Calculated properties

revTPSS run on ZrTi2VC4 (space group C2/m), -3.6% biaxial strain in the (001) plane, other dimensions held (remark: doubtful: the average over energy may be far from the value at the Fermi level itself, and can even change the other way) finished: density of electronic states g(E) within roughly 0.2 eV on either side of the Fermi level = 0.271 states/eV per atom